Simulation summary

crystal	symmetry	case	method	result
(112̄1)-oriented CaCu5-type YCu₅ surface	-	-	DFT (r2SCAN)	surface energy γ 1.53 J m-2
tetragonal Cu₄CdZnSn₂S₈	P4̄2m, #111	neutral missing Zn atom (VZn)	DFT (r2SCAN)	vacancy-induced change in total magnetic moment 0.00 Bohr magnetons
DyTl	Pm-3m	-	DFT (r2SCAN)	density ρ 11.40 g cm⁻³; decomposition energy (negative if stable) 20 meV atom⁻¹; density of states at the Fermi energy 0.69 per eV per atom
rhombohedral Mg₃MoO₆	R3̄, #148	-	hybrid DFT (HSE06)	calculated minimum direct energy gap 3.89 eV; calculated band gap in the presence of spin-orbit coupling 3.76 eV